[scalar-relativistic ωB97M-V] an isolated pair of neutral Be and Mo atoms, lowest electronic state found, relative to the separate atoms (remark: not checked against measurements): interaction energy (0.35 Å apart) = 1020.4 eV, interaction energy (0.4 Å apart) = 720.6 eV, interaction energy (0.45 Å apart) = 520.4 eV, interaction energy (0.5 Å apart) = 384.5 eV, interaction energy (0.6 Å apart) = 222.8 eV, interaction energy (0.7 Å apart) = 135.6 eV